First-principles data

Task: estimate the PET-MAD-S 1.6 (machine-learned potential) result for orthorhombic SrCu$_2$SiTe$_4$ (#23).
Answer: atomic volume 29.1 Å3/atom

Task: estimate the SOGGA result for CsAs4N3O6 (P6/mmm).
Answer: 193 nm extinction coefficient 1.321, direction-averaged n(0) 1.882 and birefringence (n$_e$ − n$_o$) -0.135